Computed values

formula	case	functional	remark	log10 k_fwd (s⁻¹) at 200 °C	log10 k_fwd (s⁻¹) at 300 °C	log10 k_fwd (s⁻¹) at 400 °C	log10(k_rev/s⁻¹) at 300 °C, per site at unit coverages
decomposition of adsorbed SiH2N(C(CH3)(NCH3))(CH3) to adsorbed N,N'-dimethylacetamidinate and adsorbed SiH2 over Ru(10-11)	Me-amd: N,N'-dimethylacetamidinate	harmonic transition-state theory on optB88-vdW//rev-vdW-DF2	the same calculation in rev-vdW-DF2 missed its lab check on barriers	7.3	8.4	9.1	3.4